{"compound": "reaction Mo(N(CH3)2)4* → Mo(CH3NCH2)(N(CH3)2)3* + H* on Si-terminated tetragonal MoSi2(112) precovered with 6.1 Cl per nm²", "system": "1.65 nm² surface supercell", "method": "RPBE//rev-vdW-DF2", "remark": "the surface itself rearranges; includes a transfer of charge that depends on the cell, and is probably overstated; the layer rearranges into a higher form than its reference, and a lower one may exist; the search may have missed a lower arrangement of the layer; may include a further rebuilding of the surface", "activation energy (Ea) relative to the adsorbed reactant state [eV]": 4.49}